Computed values

Task: estimate the v2-sregTM result for cubic Ba2FeO6Ru (No. 225) (-1.5% uniaxial strain along [111]).
Answer: electronic density of states near the Fermi level (within about 0.2 eV) 0.510 states/eV per atom, spin polarization P close to the Fermi level 68.46 % and max. atomic spin moment m_s 3.895 μB

Q: What does optB88-vdW give for BaPdS2 (Cmcm) (-1% biaxial strain in the (001) plane) (remark: doubtful: the gap is so narrow that the bands may be inverted)?
A: The hole eff. mass (directional harmonic avg.) is 1.187 m_e.

Q: What does PBEsol+D3(BJ) give for triclinic CH8N4O4Se (No. 2) (remark: doubtful: it includes the strain energy of another functional's geometry)?
A: The enthalpy of formation is -0.6 eV atom⁻¹.

Q: What does TASK give for rock-salt sodium fluoride (+1.6% biaxial strain in the (001) plane)?
A: The effective mass of electrons is 0.62 m_e.

Task: estimate the PBEsol result for CaTeO4 (I41/a).
Answer: K_0 85 GPa

Q: What does r²SCAN give for monoclinic Cs2KMg2Te4Tl (No. 8) (+4.5% shear strain between [100] and [010])?
A: The hole eff. mass (directional harmonic avg.) is 0.747 m_e, the energy relative to the unstrained structure is 3.204 meV/atom and the τ_shear is 0.540 GPa.

Q: What does HSE06 give for hexagonal CoGe2Pt2Ti (No. 187) (at 3 GPa) (remark: doubtful)?
A: The volume is 15 A^3/atom.

Q: What does rev-vdW-DF2 give for HfCl4 (P2/c) (-1% biaxial strain in the (001) plane)?
A: The longest Cl bond length in the first coordination shell is 2.651 Å and the ε_⊥ (normal to the (001) plane) is 0.496 %.